First-principles data

compound & space group & system & functional & remark & surface energy [J/m²] \\
\hline
MgZn3S4 & P-43m & (210) surface & r2SCAN meta-GGA & - & 0.76 \\
LaLu3S6 & P21/m & (20-1) surface & r2SCAN meta-GGA & - & 0.72 \\
calcium zinc silicide Ca2ZnSi3 & #69 & (010) surface plane & r2SCAN meta-GGA & - & 1.10 \\
Cu3Au-type HfRh3 & - & (111) surface plane & r2SCAN meta-GGA & - & 2.32 \\
Cu2GeS2Te2Zn & #1 & (-111) surface plane & r2SCAN+rVV10 & may be polar & 0.59 \\
strontium calcium oxide Sr2CaO3 & #70 & (010) surface plane & r2SCAN meta-GGA & - & 0.64 \\
Ruddlesden-Popper Mo2O7Sr3 & #139 & (001) surface plane & r2SCAN meta-GGA & - & 0.84 \\
Ba-Au-In compound Ba2Au7In12 & #174 & (11-21) surface plane & r2SCAN meta-GGA & - & 0.60 \\
LiInS2 & Pna21 & (011) surface & r2SCAN+rVV10 & - & 0.69 \\
potassium trifluoromethoxide & #14 & (100) surface plane & r2SCAN+rVV10 & - & 0.26 \\
Pb2MgUO6 & P21/c & (10-1) surface & r2SCAN meta-GGA & perhaps lowered by a distortion & 0.66 \\
Cu2O3Si & #36 & (110) surface plane & r2SCAN meta-GGA & - & 0.60 \\
rubidium telluride Rb2Te3 & #62 & (310) surface plane & r2SCAN+rVV10 & - & 0.30 \\
holmium tungsten carbide Ho2W2C3 & #12 & (20-1) surface plane & r2SCAN meta-GGA & - & 2.26 \\
calcium tantalum molybdenum oxide Ca2TaMoO6 & #14 & (112) surface plane & r2SCAN+U & - & 1.54 \\
mu-Nb6Co7 & R-3m & (0001) surface & r2SCAN+rVV10 & - & 2.94 \\
phosphorus sesquisulfide & #62 & (110) surface plane & r2SCAN+rVV10 & - & 0.15 \\
Sm-Cr-Fe compound Sm2Cr2Fe15 & #166 & (11-20) surface plane & r2SCAN meta-GGA & - & 1.96 \\
Sr-Zn-Bi compound SrZnBi2 & #139 & (105) surface plane & DFT (PBEsol) & - & 0.51 \\
S2Sb5Se5 & #12 & (201) surface plane & r2SCAN+rVV10 & - & 0.21 \\
rubidium scandium telluride RbScTe2 & #166 & (10-17) surface plane & r2SCAN meta-GGA & - & 0.30 \\
trirutile Cr2O6W & - & (110) surface plane & r2SCAN+U & - & 1.28 \\
AsHfTe & #71 & (011) surface plane & r2SCAN meta-GGA & - & 0.33 \\
arsenic pentaselenide & #43 & (131) surface plane & r2SCAN+rVV10 & - & 0.23 \\